DFT results

[r2SCAN] MgY2Si2 (P4/mbm): nearest-neighbour Si–Si distance = 2.39 Å, Mg–Si nearest-neighbor distance = 2.87 Å, Y–Si nearest-neighbor distance = 2.96 Å